First-principles data

We ran PET-OMat-S (machine-learned potential) on CuPt-ordered Ga2PAs (space group R3m) (on the lattice of Al2PAs) and found that its arithmetic mean of the Voigt and Reuss shear moduli is 42.61 GPa, its Hill Young's modulus E_H is 105.6 GPa, its stiffness matrix element C11 is 130.9 GPa, its stiffness matrix element C12 is 39.28 GPa, its stiffness matrix element C13 is 31.21 GPa and its stiffness matrix element C33 is 142.5 GPa.
Experiment gives SiZrO4 (amorphous) at ambient pressure a band gap of 6.0 eV. When SiZrO4 (space group P-4m2) (at 3 GPa) is calculated with GW (G₀W₀@PBE), the calculated band gap is 3.45 eV.